DFT results

HSE06 run on NaBiSeTe in R3m, (11-20) surface, 4.4 Å film finished: electron affinity = 2.93 eV
PW91 run on InAl in R-3m, silicon substituting for indium (Si_In), 1 in 16 (remark: doubtful: the k-mesh, or the interpolation on it, may be too coarse) finished: density of states within about 0.4 eV of the Fermi level = 0.332 states/eV per atom
PBEsol run on TaSiC2 in R3m, (11-20)-oriented surface, 4.8 Å film finished: density of states within about 0.2 eV of the Fermi level = 0.285 states/eV per atom
PET-OMat-S (machine-learned potential) run on orthorhombic nickel monogermanide in Pnma, (001)-oriented surface, 8.8 Å film finished: surface energy = 1.24 J/m2
LDA run on AlGa5N5P in R3, neutral vacancy on the nitrogen sublattice (V_N) (site 1 of 3), 24-atom cell, from the pure elements (remark: doubtful: it includes the strain energy of another functional's geometry) finished: formation energy = 3.50 eV
RPBE run on rutile TiO2 in P42/mnm finished: theoretical widest gap near the Fermi level = 1.835 eV, theoretical gap between filled and empty levels = 1.835 eV [measured: band gap 3.0 eV (rutile)]
SevenNet-l3i5 (machine-learned potential) run on BeO (beryllium monoxide) in P42/mnm, (110)-oriented surface, 8.2 Å film (remark: doubtful: the cell's symmetry or starting geometry may have kept it from a lower structure) finished: surface energy = 3.50 J/m2
r²SCAN+D3(BJ) run on MoSSe in P-6m2, P substituting for Se, 1 in 8 finished: lattice constant a = 3.236 Å, lattice constant c = 12.50 Å, mean distance from the doped site to its 3 nearest neighbours = 2.377 Å, change in volume per atom = -1.257 %
r²SCAN+rVV10 run on InBP2 in R3m, (11-20)-oriented surface, 3.6 Å film (remark: doubtful: it includes the strain energy of another functional's geometry) finished: surface energy = 0.32 J/m2
HSE03 run on K2PtF6 in P-3m1, Rb substituting for K, 1 in 12 finished: theoretical widest gap near the Fermi level = 4.370 eV, theoretical gap between filled and empty levels = 4.370 eV
PBE+D3(BJ) run on K5Cl3Br2 in C2/m, neutral vacancy on the bromine sublattice (V_Br), 30-atom cell finished: net spin moment of the cell = 0.986 μB, largest spin moment on one atom = 0.194 μB
PBE run on B1 lead monoselenide, neutral interstitial fluorine (F_i), 32-atom cell, Pb-rich finished: formation energy = -1.74 eV
PBEsol run on SnSi3C2Ge2 in P3m1, indium substituting for tin (In_Sn), 1 in 4 finished: density of states within about 0.4 eV of the Fermi level = 0.132 states/eV per atom
LDA run on gamma-trigermanium tetranitride, aluminum substituting for germanium (Al_Ge) (4-fold site), 1 in 12 (remark: doubtful: the moment doesn't fit the electron count, so bands are partly filled on this k-mesh) finished: theoretical widest gap near the Fermi level = 2.133 eV, theoretical gap between filled and empty levels = 0.000 eV
PET-MAD-S 1.6 (machine-learned potential) run on Sn3GeO8 in Pmmm, aluminum substituting for tin (Al_Sn) (site 1 of 3), 1 in 6 finished: substitution energy = -1.25 eV
MEAM (force field) run on L12 FePd3 finished: volume = 14.2 Å³/atom